[r2SCAN] yttrium aluminum nitride (Y3AlN) in Pm-3m: average DOS within approximately ±0.4 eV of the Fermi level = 0.382 states/eV per atom, modulus of rigidity (Hill average) = 72.15 GPa, Hill-averaged Young's modulus = 172.2 GPa, C11 = 194.2 GPa, C12 = 43.33 GPa, C44 = 70.05 GPa
[SOGGA11] B1 Ga1 In4 Sb6 in C222: average DOS within approximately ±0.4 eV of the Fermi level = 0.115 states/eV per atom